First-principles data

r2SCAN+SOC gives Ti₂Ga₅(100) surface (space group P4/mbm, no. 127) (thickness t = 9.0 Å) (remark: doubtful: it includes the strain energy of another functional's geometry) an E_surf of 1.61 J m⁻².
DFT (r2SCAN) predicts that CrNi₅(101̄0) surface (space group P6̄2m, no. 189) (thickness t = 11.0 Å) has a density of states N(E) averaged over approximately EF ± 0.2 eV of 0.918 states/eV per atom, a spin polarisation of the electronic states near the Fermi level of -30.31 % and a largest atomic spin magnetic moment of 2.716 Bohr magnetons.
hybrid DFT (HSE06) predicts that Hg(Al) in AlPS₃Se (space group P1, no. 1) (1/6 substitution) has a calculated largest eigenvalue gap in the neighborhood of the Fermi level of 2.801 eV and a calculated energy of the lowest unoccupied state relative to the highest occupied state of 0.000 eV.
DFT-LDA predicts that WC-type VN (space group P6̄m2, no. 187) has a density of states N(E) averaged over approximately EF ± 0.4 eV of 0.252 states/eV per atom.
PET-MAD-S 1.6 (machine-learned potential) gives Ba₂AuSi(112̄0) surface (space group R3m, no. 160) (thickness t = 6.7 Å) an E_surf of 0.55 J m⁻².
hybrid DFT (HSE06) predicts that a neutral Au vacancy (next to 5 In and 1 Sb) in Au4In3Sb (space group I4/mmm) (32-atom cell, from the pure elements) (remark: doubtful: it includes the strain energy of another functional's geometry) has an energy of formation of 0.55 eV.
SevenNet-l3i5 (machine-learned potential) predicts that a neutral P-on-Al antisite (4-fold site) in Al2NP (space group Pmn21) (32-atom cell, from the pure elements) has an energy of formation of 1.49 eV.
WC gives Cd substituting for Al in PtAuAl4 (space group P4/mmm) (1 in 16) (remark: doubtful: it includes the strain energy of another functional's geometry) a substitutional energy of 0.99 eV.